Crystal & Symmetry & Functional & ΔE$_f$ [eV atom⁻¹] \\
\hline
ZnAl$_2$Se$_4$ (zinc aluminum selenide) & #227 & r2SCAN+rVV10 & -0.95 \\
TlZrTe2 & P3m1 & DFT-r2SCAN & -0.75 \\
CaSbO2I & Cmcm & DFT-PBEsol & -1.91 \\
perovskite potassium zinc fluoride & #221 & DFT-r2SCAN & -2.84 \\
YSbTe & I4/mmm & r2SCAN+rVV10 & -1.29 \\
AgInMg$_2$Te$_4$ & #31 & DFT-r2SCAN & -0.71 \\
Cu$_4$IrZn & #174 & DFT-r2SCAN & -0.02 \\
B$_2$RuS$_3$ & #182 & DFT-r2SCAN & -0.34 \\
Te$_3$Zr$_4$ & #12 & r2SCAN+rVV10 & -0.91 \\
N$_3$PSr$_2$ & #63 & DFT-r2SCAN & -1.11 \\
NpO3F & Immm & r2SCAN+rVV10 & -2.73 \\
OPaTe & #129 & DFT-r2SCAN & -2.51 \\
RhTiY & #129 & DFT-r2SCAN & -0.62 \\
Ba$_2$Cl$_2$Te & #164 & r2SCAN+rVV10 & -2.65 \\
SnCl$_2$F$_2$ (tin dichloride difluoride) & #139 & r2SCAN+rVV10 & -1.95 \\
ClMoNbO$_5$ & #4 & r2SCAN+rVV10 & -2.31 \\
HfPd2 & I4/mmm & DFT-r2SCAN & -0.83 \\
F$_4$H$_2$Mg & #31 & r2SCAN+rVV10 & -2.60 \\
ZrS (zirconium monosulfide) & #129 & DFT-PBE & -1.48 \\
CuLaTe$_2$ & #62 & DFT-r2SCAN & -1.14 \\
CdLu$_2$MgNi & #38 & DFT-r2SCAN & -0.30 \\
CaPbHg6Cl18 & C2 & HSE06+D3 & -0.99 \\
cubic perovskite strontium chromite & #221 & r2SCAN+U & -2.62 \\
GeMo$_2$W$_7$ & #166 & DFT-r2SCAN & 0.04 \\